Computed values

compound & space group & case & method & IP [eV] \\
\hline
monoclinic Bi$_3$InMo$_2$O$_{12}$(0 1 0) & C2/c, monoclinic & outermost layer 4 O, subsurface 2 Mo, Bi, 4 O (out of 6 O), 2 O (out of 6 O), 2 Bi, In and 2 O, from the bulk band edges & r²SCAN & 8.56 \\
1:2 ordered perovskite barium magnesium niobate(0001) & - & outermost layer half a layer of Mg, subsurface BaO$_3$, from the bulk band edges & HSE & 4.79 \\
V2O3 & Iba2 & (110) surface, ending in O over VO, from the bulk band edges & r2SCAN+U & 4.30 \\
orthorhombic CaScO(BO$_3$) & Pnma, orthorhombic & (1 1 0) surface plane, outermost layer half a layer of O, subsurface B, from the bulk band edges & r²SCAN & 5.77 \\